First-principles data

When a vacuum-separated Hf0.5Zr0.5O2 (001) slab containing 6 cation layers and constructed from the monoclinic structure (space group P21/c) (Hf and Zr alternating plane by plane, 2 surface O swapped for 2 F apiece on each side of a cell of area 27 Å²) is calculated with one-shot HSE06 on r²SCAN+rVV10 orbitals and geometries (remark: not checked against measurements; the k-mesh can miss a band edge), the electron affinity (from the bulk band edge, mean of both faces) is 4.65 eV.

We ran HSE06 on r²SCAN+rVV10 geometries on an isolated slab with 5 metal-atom layers built from bulk Fm-3m HfO2 in the (110) orientation (pristine surface, fixed symmetry) (remark: not checked against measurements; keeps its phase only while its symmetry is held; the k-mesh can miss a band edge) and found that its electron affinity (from the bulk band edge, mean of both faces) is 0.89 eV.

When a vacuum-separated ZrO2 (-111) slab containing 5 cation layers and constructed from the monoclinic structure (space group P21/c) (surface loading of 2 H2O for every 44 Å² of each face) is calculated with one-shot HSE06 on r²SCAN+rVV10 orbitals and geometries (remark: not checked against measurements; sensitive to the arrangement of H; the k-mesh can miss a band edge), the electron affinity (from the bulk band edge, mean of both faces) is 2.04 eV.